Bi₂Te₃ (R3̄m) / the study of doping limits (r2SCAN+rVV10, against HSE06's band edges) / n-type Fermi-level pinning position below the conduction band edge -0.017 eV / p-type Fermi level limit above Ev -0.15 eV
BeCd₃S₄ (I4̄2m) / the study of doping limits (r2SCAN+rVV10, against HSE06's band edges) / n-type Fermi-level pinning position below the conduction band edge -0.29 eV / p-type Fermi level limit above Ev 0.00 eV
In₂Mg₂Te₅ (P3̄m1) / the study of doping limits (r2SCAN+rVV10, against HSE06's band edges) / n-type Fermi-level pinning position below the conduction band edge 0.23 eV / p-type Fermi level limit above Ev 0.45 eV
Ba₃O₇Zr₂ (I4/mmm) / the study of doping limits (r2SCAN, against HSE06's band edges) / n-type Fermi-level pinning position below the conduction band edge -0.41 eV / p-type Fermi level limit above Ev 1.00 eV